elpasolite Cs2NaCeBr6 by r2SCAN+U -> occupied Br 4p band center relative to the valence band maximum -2.39 eV
MgPTe3 (space group No. 12) by r2SCAN+rVV10 shifted to the HSE06 gap -> static refractive index n(0) 2.95, ε_inf 8.68, refractive index at 589 nm 3.56, long-wavelength Δn 0.508, birefringence Δn at 589 nm 0.783, optical absorption edge at 1 μm⁻¹ (direct transitions only) 2.06 eV
RbNa2VO4 (space group No. 121) by r²SCAN -> nearest-neighbour V–O distance 1.72 Å, nearest-neighbour Na–O distance 2.32 Å, nearest-neighbour Rb–O distance 2.87 Å
ThFe2Al10 (space group No. 63) by r²SCAN -> largest on-site spin moment (sphere-integrated) 1.03 μB, splitting between spin-up and spin-down bands averaged over the top 1 eV of filled states 0.031 eV, mean spin splitting ⟨ΔEs⟩ of the empty bands (lowest 1 eV) 0.039 eV, energy by which the best altermagnetic configuration is favored over the best non-altermagnetic one -5.2 meV per magnetic atom
AgFeF5 (space group No. 15) by HSE -> computed electronic band gap 2.79 eV
TiPd5In4 (space group P4/mmm) by r²SCAN -> E_form -0.58 eV atom⁻¹
LaY2Cu2Ga2 (space group No. 166) by r²SCAN -> C_abs/V of a small sphere in water (400–700 nm) 18 μm²/μm³, C_abs/V of a small sphere in water (700–1350 nm) 5.1 μm²/μm³
Sc3Ni2Si3 (space group No. 63) by r²SCAN -> bulk modulus K 130 GPa
Na6AtBr5 (space group C2/m) by r2SCAN+rVV10 shifted to the HSE06 gap -> static refractive index n(0) 1.75, ε_inf 3.06, refractive index at 589 nm 1.78, long-wavelength Δn 0.000, birefringence Δn at 589 nm 0.000, constringence 30
YCrIrO6 (space group No. 163) by r2SCAN+U -> hole effective mass mh* in the (001) plane 3.3 m_e, mh* along c 3.3 m_e
YMg3Pd (space group P21/m) by r²SCAN -> nearest-neighbour Mg–Pd distance 2.76 Å, nearest-neighbour Y–Pd distance 2.87 Å
SrRuIrAs2 (space group No. 119) by r²SCAN -> nearest-neighbour Ir–As distance 2.43 Å, nearest-neighbour Ru–As distance 2.43 Å, nearest-neighbour Sr–As distance 3.36 Å
GdHSe (space group P-6m2) by r²SCAN -> mean atoms-in-molecules (AIM) basin volume for Gd 16.1 Å^3, mean atoms-in-molecules (AIM) basin volume for H 7.6 Å^3, mean atoms-in-molecules (AIM) basin volume for Se 27.9 Å^3
NaCuThSe3 (space group Cmcm) by r2SCAN+rVV10 -> E(VB) − E(VB−1) 0.00 eV
MgTiPd2Sb2 (space group No. 122) by r²SCAN -> energy above the convex hull 0.0 meV atom⁻¹, E_coh 4.00 eV atom⁻¹, volumetric mass density 7.25 g cm⁻³, heat of formation with spin-orbit effects included -0.718 eV atom⁻¹
Gd4ZrO4Se4 (space group No. 12) by HSE -> computed smallest direct band-gap energy Eg,dir 1.86 eV
Rb2GaB5O10·4H2O (space group C2221) by r²SCAN -> computed smallest direct band-gap energy Eg,dir 5.72 eV
Ru3GaAl2 (space group Cmmm) by r²SCAN -> zz component of the Ga electric-field-gradient tensor in its principal axis system 0.79 ×10²¹ V/m², EFG asymmetry (Ga) 0.25, magnitude of the Ga quadrupole coupling constant 3.25 MHz, highest Ga NQR frequency 1.64 MHz, zz component of the Al electric-field-gradient tensor in its principal axis system -0.14 ×10²¹ V/m², EFG asymmetry (Al) 0.03
Pt3Bi2Sb2 (space group P21/c) by HSE -> computed electronic band gap 0.00 eV
Li2Mn3RhO8 (space group No. 12) by r2SCAN+U -> average electron effective mass 0.91 m_e
Ru2IrGa4 (space group No. 139) by r²SCAN -> mean atoms-in-molecules (AIM) charge on Ru -0.64 e, mean atoms-in-molecules (AIM) charge on Ir -1.10 e, mean atoms-in-molecules (AIM) charge on Ga 0.60 e
BaAuF4 (space group No. 140) by r²SCAN -> G 14.6 GPa, Young's modulus (Y) 40.4 GPa, Poisson's ratio 0.38, volumetric mass density 6.27 g cm⁻³, K 56.6 GPa, AU 0.53
Rb3Ac3PuS8 (space group No. 166) by HSE -> computed smallest direct band-gap energy Eg,dir 2.10 eV
SrSiO3 (space group Pm-3m) by r2SCAN + spin-orbit coupling -> SO split-off energy 0.019 eV, valence-band spin splitting Δv 0.00 meV, linear-in-k valence-band spin-splitting parameter 0.00 eV Å, conduction-band spin splitting 0.00 meV, spin-splitting strength α in the conduction band 0.00 eV Å